First-principles data

Formula  Case  Theory  Remark  Result
CHNH adsorbed on Mo(321)  -  rev-vdW-DF2  -  smallest bond length between C of the adsorbate and Mo of the surface 2.16 Å; smallest bond length between N of the adsorbate and Mo of the surface 2.17 Å; C–H bond length in the adsorbate 1.10 Å; C–N bond length in the adsorbate 1.42 Å; N–H bond length in the adsorbate 1.03 Å
CO/β-Mo2N(001) (clean surface)  adsorbed without dissociation, 0.69/nm²  rev-vdW-DF2  the surface is metastable, as it has a lower form  shortest C_ads–Mo_surf bond distance 2.16 Å